Simulation summary

The point defect Hf_Al in ordered Ga₀.₇₅Al₀.₂₅P (P4̄3m, no. 215) (an ordered alloy) was studied in DD-RSH-CAM, where its distance from the Hf atom to its nearest neighbour, P (charge +1) equals 2.51 Å, its displacement of the Hf atom from the lattice site (charge +1) equals 0.02 Å, its distance from the Hf atom to its nearest neighbour, P (charge 0) equals 2.50 Å, its displacement of the Hf atom from the lattice site (charge 0) equals 0.01 Å, its distance from the Hf atom to its nearest neighbour, P (charge -1) equals 2.50 Å and its displacement of the Hf atom from the lattice site (charge -1) equals 0.02 Å.